Calculated properties

ωB97M-V/SMD//B3LYP-D4 with no outer waters gives aqueous [Zr(C2O4)2(OH)(H2O)3]⁻ (dodecahedral, singlet, ligand bound by 4 carboxyl O; ligand, in any protonation state: oxalate) a HOMO energy level (E_HOMO) of -9.907 eV, an energy of the lowest unoccupied molecular orbital (which may be diffuse) of 0.659 eV, an implicit solvation energy of -450.6 kJ/mol and a μ (center-of-mass origin) of 27.41 D. r2SCAN meta-GGA predicts that GaSb (F-43m) with Mg on 3.12% of the Ga sites (5.5×10²⁰ cm⁻³) (periodic array of neutral dopants, at the undoped r2SCAN+rVV10 lattice, no spin-orbit coupling) (remark: not checked against measurements) has a band velocity at the Fermi surface normalized to the undoped band's (corrected for the dopant array's band folding) of 0.97, a spectral weight retained by the unfolded band at E_F of 96 %, a contribution of magnesium orbitals to the band on the Fermi surface (FS) of 0.4 % and a Fermi-surface band character from the original atom on the dopant site, before substitution of 0.7 %. harmonic transition-state theory on optB88-vdW//rev-vdW-DF2 gives cyclo[CCCHCHCHCH](ads) → CCHCHCHCHC(ads) on the Si-terminated (110) surface of Mo₅Si₃ (remark: the same calculation in rev-vdW-DF2 missed its lab check on barriers) a log10(k_1/s⁻¹), forward step, T = 200 °C of -2.5, a log10(k_1/s⁻¹), forward step, T = 300 °C of 0.4, a log10(k_1/s⁻¹), forward step, T = 400 °C of 2.4 and a common logarithm of the rate constant of the back reaction in s⁻¹ at 300 °C of 6.3. B3LYP-D4/C-PCM gives the fourth transition state in the aqueous cleavage of the Si-N bond of SiF3-N(SiH3)2 (a cluster model of silicon nitride) by HF2⁻ (6 further explicit waters, etchant at 1 mol/L, associative path; at this point: Si-N breaks) a r(Si–N_leaving) of 3.308 angstrom and a modulus of the imaginary frequency ω_i of 54 cm^-1. r2SCAN meta-GGA predicts that an O atom (bonded to 2 In and 1 Ga; 3.71 Å from the defect) at interstitial H (charge -1; as H on metal; nearest metals In at 1.9 Å, In at 1.9 Å, Ga at 2.3 Å, In at 3.2 Å and Ga at 3.3 Å) in a-In-Ga-O (cation ratio In:Ga = 2:1) (remark: not checked against measurements; a learned potential made the glass; usually not the lowest form at this charge; without the cell's charged background, about 0.2 eV higher per unit of positive charge; with the core hole its sign may differ) has a ΔE_B(O 1s, initial state) with respect to the pristine-film O average of -0.56 eV and an initial-state contribution to the O 1s binding energy shift, referenced to the same atom with no defect present of 0.13 eV. HSE06-D3(BJ) on r²SCAN+rVV10 geometries predicts that a bilayer of GaSe-type GaInS2 (S-Ga-In-S from the bottom) in AbbA AccA stacking (registry given bottom first, anions in caps) (remark: not checked against measurements; sensitive to the layer spacing, which this method didn't relax) has an energy relative to AbbA BaaB stacking of 100.42 meV per unit cell. r2SCAN meta-GGA gives an unsupported (101) film with a thickness of 1.22 nm, made of zirconium trialuminide in I4/mmm (D0₂₃ structure, symmetric Al-terminated slab of 25 layers, cut 0.49 Å above the next Al atomic plane, T = 300 K, transport direction [010], resolved by projection within atomic spheres) a fraction of the ballistic conductance carried by layer 1 from the top (Al) of 4.0 %, a fraction of the ballistic conductance carried by layer 2 from the top (Al) of 2.7 %, a fraction of the ballistic conductance carried by layer 3 from the top (Al) of 2.0 %, a fraction of the ballistic conductance carried by layer 4 from the top (Zr) of 12.9 %, a fraction of the ballistic conductance carried by layer 5 from the top (Al) of 1.6 % and a fraction of the ballistic conductance carried by layer 6 from the top (Zr) of 11.1 %. rev-vdW-DF2 gives SiCl₄ adsorbed on the Co/Si-terminated (100) surface of CoSi precovered with 3.2 Me-amd per nm² (1.56 nm² cell, Me-amd: N,N'-dimethylacetamidinate) (remark: this method missed its lab check on clean surfaces; the layer has a lower arrangement that the search missed; the clean surface's cell may differ in width; it binds differently on the clean surface) a shift in adsorption energy vs. the clean surface (positive if weaker) of 0.16 eV. r²SCAN+rVV10 gives a Mo atom (bonded to 4 N) of intact adsorbed Mo(NtBu)2(NMe2)2 on amorphous Al2O3 with 7.2 OH per nm² (coverage 0.45 per nm²) (remark: one small patch, and a learned potential made the glass; the surface is metastable, as it has a lower form; at best metastable, as a reacted form is lower; a bond of the surface opens) a shortest Mo-N bond distance of 1.74 angstrom, a longest Mo–N bond of 2.16 angstrom and a vertical position with respect to the top non-H surface atom prior to adsorption of 1.1 angstrom. DD-r²SCAN predicts that C on As's site next to Te on As's site in CuAu-I ordered InGaAs2 in P-4m2 (an ordered alloy, in its lowest form at each charge) (remark: not checked against measurements) has a defect relaxation volume for q = 0 of -15.4 Å^3, a rate of change of formation energy with (001) in-plane biaxial tensile strain at charge 0 of 53 meV/%, a min. dE_f/dε over orientations (uniaxial stress ∥ [100], tetragonal cell, tensile ε > 0, q = 0) of 21 meV/% and a strain coefficient of the formation energy (tension positive) for uniaxial loading along [100] of the tetragonal cell with free lateral relaxation, most positive over orientations, charge 0 of 31 meV/%. r2SCAN meta-GGA gives S on Ge's site next to a vacancy of Ge in diamond-cubic Ge in Fd-3m (at the measured lattice, charge 0, atom: Ge with 3 Ge at 2.49 to 2.50 Å, 2.0 Å from the defect) (remark: the ground state's spin is unsure) a ground-state partial charge on germanium from Bader analysis of 0.03 e and a defect-induced change in the Bader charge on germanium of 0.03 e. HSE06 hybrid DFT predicts that a single Ge vacancy in the near-interface region of GeO₂ on (001)-oriented Ge (depth 7.9 Å in Ge (interface 1), site coordinated by 4 Ge) (remark: one site in one model; one charge is only metastable; not converged with the cell's size; this method missed its lab check) has an unrelaxed charge transition level (-2 → -3, initial-state geometry) with respect to the valence band top of Ge of 0.80 eV, an ionic relaxation energy in charge state -3 after a vertical transition from charge state -2 of 0.12 eV, an unrelaxed charge transition level (-3 → -2, initial-state geometry) with respect to the valence band top of Ge of 0.61 eV, an ionic relaxation energy in charge state -2 after a vertical transition from charge state -3 of 0.07 eV and a total mass-weighted displacement, -2/-3 of 2.6 amu^½ Å. transition-state theory on HSE06-D3(BJ)//r²SCAN+rVV10 with a CCSD(T) cluster correction predicts that the etch step (*C)3Si• + BCl3(g) → (*C)3SiCl + BCl2(g) (the dangling bond taking Cl from BCl3) on 4H-SiC(0001), with one H on each top Si atom (0.98 nm² cell) (remark: this method missed its lab check on barriers; on the hexagonally stacked one of this polytype's two terraces; semilocal DFT tends to lower or remove radicals' barriers) has a log10 of the reaction rate per free site in s⁻¹ from the gas phase at 1 Torr and 25 °C of -5.3, a log10 of the reaction rate per free site in s⁻¹ from the gas phase at 1 Torr and 250 °C of -2.2, a log10 of the reaction rate per free site in s⁻¹ from the gas phase at 1 Torr and 600 °C of -0.3, a log10 of the elementary-step rate constant in s⁻¹ from the adsorbed state at T = 25 °C of -0.2, a log10 of the elementary-step rate constant in s⁻¹ from the adsorbed state at T = 250 °C of 5.2 and a log10 of the elementary-step rate constant in s⁻¹ from the adsorbed state at T = 600 °C of 8.0. LAK with a full core hole on r²SCAN geometries predicts that an O atom (of a hydroxyl; neighbours Ga at 1.95 Å (which has 4 O), Ga at 1.99 Å (5 O); H at 0.977 Å; 0.98 Å from the defect) at interstitial H (charge +1; as a hydroxyl; nearest metals Ga at 2.5 Å, Ga at 2.5 Å, Zn at 2.6 Å, Zn at 2.9 Å and Ga at 3.1 Å) in amorphous Ga-Zn oxide (Ga:Zn = 5:1) (remark: such values missed their lab check; a learned potential made the glass) has a change in oxygen K-edge X-ray absorption onset energy from that of the same atom without the defect of 1.57 eV and an O K-edge XAS centroid shift vs. the same atom in the defect-free structure of 0.93 eV. transition-state theory with Eckart tunneling on PW6B95-D3(BJ)//ωB97X-D3(BJ) gives the gas-phase conversion of SiCl₄ to SiBrCl₃ via protonolysis by HBr with release of HCl (remark: the same calculation in ωB97M-V missed its lab check on rates) a log₁₀ of the rate coefficient in cm³ molecule⁻¹ s⁻¹ at 100 °C in the high-pressure limit of -35.9, a log₁₀ of the rate coefficient in cm³ molecule⁻¹ s⁻¹ at 200 °C in the high-pressure limit of -31.0, a log₁₀ of the rate coefficient in cm³ molecule⁻¹ s⁻¹ at 300 °C in the high-pressure limit of -27.8 and a log₁₀ of the rate coefficient in cm³ molecule⁻¹ s⁻¹ at 400 °C in the high-pressure limit of -25.5. LAK on r²SCAN geometries gives a Ga atom (bonded to 4 O; 3.22 Å from the defect) at an O vacancy with one H 2.1 Å away (charge -1; as H on metal; the missing O was bonded to 2 In and 1 Ga; the metals nearest to the vacant site are Ga at 1.5 Å, In at 1.7 Å, In at 2.3 Å, Ga at 3.8 Å and In at 3.9 Å) in amorphous 2:1:1 indium-gallium-zinc oxide (remark: such values missed their lab check; a learned potential made the glass; metals trap two of the electrons, and in HSE06 such forms are almost never as stable as charge +1) a nuclear quadrupole coupling constant C_Q of ⁷¹Ga of 17.3 MHz. r2SCAN meta-GGA predicts that the point defect Cl(P) in ordered Ga₀.₇₅Al₀.₂₅P in P4̄3m (ordered alloy) (remark: this charge state isn't settled) has a closest chlorine–aluminum distance, charge state +2 of 2.43 angstrom, an off-center displacement of Cl (charge state +2) of 0.09 angstrom, a closest chlorine–aluminum distance, charge state +1 of 2.32 angstrom, an off-center displacement of Cl (charge state +1) of 0.44 angstrom, a closest chlorine–aluminum distance, charge state 0 of 2.24 angstrom and an off-center displacement of Cl (charge state 0) of 0.95 angstrom. DFT (PBEsol) predicts that Si/Sn co-substituted Pca2₁ HfO₂ (Si on 3.12% of cation sites, Sn on 3.12% of cation sites) (0 GPa, one Hf₃₀SiSnO₆₄ quasirandom supercell, spatially uniform +P to −P switching, cross-plane oxygen motion through Pbcm) (remark: not checked against measurements) has an energy barrier to polarisation reversal, ΔE_b of 176.0 meV per formula unit, an energy difference between the reversed and initial states at fixed dopant positions of 1.7 meV per formula unit and a ferroelectric polarization P_s along c, half of the total reversal 2P_s of 74.0 μC/cm2. TASK predicts that C interstitial near the amorphous Al₂O₃/amorphous InGaZn₄O₇ interface (1.3 Å into the amorphous Al2O3 from interface 2, bonded to 2 O + 1 Zn at charge +2, bonded to 1 Al + 1 In + 2 O at charge 0) (remark: one site in one model; includes a wider rearrangement of the stack; not converged with the cell's size; its depth differs with its charge; the same calculation in HSE06 missed its lab check) has a (+2/0) charge transition level above the VBM of amorphous InGaZn₄O₇ of 2.22 eV. r²SCAN molecular dynamics gives the recoil ejection of SiCl from the surface of Si₀.₅Ge₀.₅(100)-(2×1) with one H on each dimer atom, then H replaced by Cl at 1.6 per nm² (single 8.05 eV recoil event, entire SiCl fragment knocked perpendicularly away from the surface, initially held by 3 Si–Ge bonds with its Si atom 1.94 Å lower than the highest atom, lateral cell area 1.22 nm², 0 K) a kinetic energy of the SiCl centre-of-mass motion normal to the surface after 128.97 fs of 0.75 eV and a kinetic energy of the SiCl centre-of-mass motion normal to the surface after 166.37 fs of 0.49 eV. RPBE predicts that a 6-atom Fe cluster on TiN(111) terminated by a complete O layer at the positions of the next N layer (lowest-energy geometry found, no chemical reaction with the support) (remark: the same calculation in r2SCAN+rVV10 missed its lab check; rests on an intact structure that is metastable against reacting with the surface; an idealized termination) has an E_3 + E_3 − E_N (adsorbed clusters, N the total number of atoms) of 2.02 eV. r²SCAN with semicore states predicts that an O atom (bonded to 4 Zn at 1.91 to 2.49 Å) in a-Ga-Zn-O (cation ratio Ga:Zn = 1:5) (non-defective cell, melt-quench realization 7) (remark: such values missed their lab check; a learned potential made the glass) has a ¹⁷O quadrupolar coupling constant C_Q of -4.38 MHz. DD-PBE0 on HSE06 geometries gives N on O's site next to Nb on Hf's site in monoclinic HfO2 in P21/c (charge -1, spin 1/2, on the O site with 4 Hf at a mean 2.20 Å, about C1 symmetry, nucleus: Nb with 6 O at 2.05 to 2.26 Å and 1 N at 2.12 Å, part of the defect and with the most spin) (remark: not checked against measurements) a ⁹³Nb quadrupole coupling constant e²Qq/h of -125 MHz. r²SCAN on rescaled RPBE geometries predicts that the point defect Fᵢ in cobalt metal in P6₃/mmc (ferromagnetic, most favourable site, F supplied by gas-phase F₂) (remark: not checked against measurements; this functional tends to overestimate metals' moments) has an energy of solution ΔE_sol (ZPE not included) of 0.97 eV and an energy of solution E_sol corrected for zero-point vibrations using RPBE frequencies of 1.01 eV. HSE06-D3(BJ)//r²SCAN+rVV10 with a ωB97M-V cluster correction predicts that the etch step (*Si)(*SiH)2Si• + CH2F2(g) → (*Si)(*SiH)2SiF + CH2F(g) (the dangling bond taking F from CH2F2) on hydrogen-terminated silicon (110) with one Si-H bond per top-layer atom (cell area 1.25 nm²) (remark: not checked against measurements) has a binding energy of the reactant to the surface (negative if bound) of -0.13 eV, an E(separated products) − E(separated reactants) of -0.60 eV, a ΔE_rxn from isolated reactants to adsorbed products (before desorption) of -0.71 eV and a desorption energy E_des of the volatile product of 0.11 eV. r²SCAN-D4//ωB97X-D3(BJ) gives the gas-phase ion-pair formation e⁻ + PMe2(OiPr) → PMe2⁻ + OiPr⁺ (rearranged) + e⁻ (remark: not checked against measurements) a thermochemical threshold E_th(0 K) of 8.60 eV. transition-state theory on PBEsol with r²SCAN+rVV10's prefactor gives a single Ni adatom on Mo(110) under 1.5% of biaxial compression (remark: not checked against measurements) a jump rate per path along the easiest diffusion direction at 25 °C of 55000 s⁻¹, a jump rate per path along the easiest diffusion direction at 100 °C of 1.7e+06 s⁻¹, a jump rate per path along the easiest diffusion direction at 250 °C of 8.8e+07 s⁻¹ and a jump rate per path along the easiest diffusion direction at 400 °C of 7.8e+08 s⁻¹. LAK on r²SCAN+rVV10 geometries gives γ-InSe (R3m) doped with As on 2% of the Se sites (3.4×10²⁰ cm⁻³) (layered bulk, q = 0 dopants in a periodic supercell, site adjacent to 3 In on the −z side of its layer, cell fixed at the host r2SCAN+rVV10 lattice, dopant site 3m, spin-orbit coupling not included) (remark: not checked against measurements; another form is close in energy, and other methods may prefer it) a hole Fermi energy E_v − E_F of the undoped host at equal hole density in the rigid-band approximation of 0.237 eV and a D(E_F) for rigid bands of the pure host at matched hole density of 2.4e+21 per eV per cm³. PBEsol ΔSCF on r²SCAN+rVV10 geometries gives a Si atom (in C3H9ClSbSeSi; bonded to 3 C and Se) of the adsorbed product of the step O-SbCl2* + Se(SiMe3)2 → O-SbCl(Se(SiMe3))* + SiMe3Cl (earlier: SbCl3 binds at O-H and loses Cl as HCl) on hydroxylated α-cristobalite SiO₂(101) (single silanols, 4.9 OH/nm²) (surface coverage 0.61 nm⁻²) (remark: not checked against measurements; the product may have lower forms; less sure, as electrons probably drifted into a level that the hole pulls down) a core-level Si 2p3/2 binding-energy shift (relative to Si bonded to 3 C and Se in gaseous Se(SiMe3)2) of -0.10 eV. rev-vdW-DF2 gives RhCl(PF₃)₂* → Rh(PF₃)₂* + Cl* on Rh(211) already carrying 4.5 × 10¹⁴ Si adatoms/cm² (supercell area of 1.78 nm²) (remark: this method missed its lab check on clean surfaces' barriers; the barrier may be far too high, as the path may not begin at the reactant's lowest pose; the barrier may be far too high, as the top wasn't joined to the reactant; no saddle, as the path falls straight to the products) a top of the proposed energy profile, with the gas-phase reactant as the zero of energy of -3.90 eV. harmonic transition-state theory on r²SCAN+rVV10//rev-vdW-DF2 gives the reaction Cu(P(CH3)3)(acac)* → Cu(CH3C(O)CHC(CH2)O)(P(CH3)3)* + H* on Al-terminated θ-CuAl2(001) precovered with 5.5 C2H5 per nm² (1.83 nm² cell, acac: acetylacetonate) (remark: the same calculation in rev-vdW-DF2 missed its lab check on clean surfaces' barriers; the surface itself rearranges; the layer rearranges into a higher form than its reference, and a lower one may exist; may be too fast, as any rise to the separated fragments isn't counted) a base-10 logarithm of the reaction probability per incident gas molecule at 300 °C, if not blocked by the layer of -10.4. optB88-vdW on rev-vdW-DF2 geometries gives an ordered monolayer of the alcohol C10H5F17O (R-OH → RO* + H*, R = 1H,1H,2H,2H-perfluorodecyl, H* on a surface anion) on uncoated rutile-phase SnO₂(110) (areal density 2.33 nm⁻², 1-molecule supercell) (remark: not checked against measurements; sensitive to the slab's thickness) an average reaction energy per adsorbate (uncoated surface and gas as reference, negative = favourable) of -2.91 eV.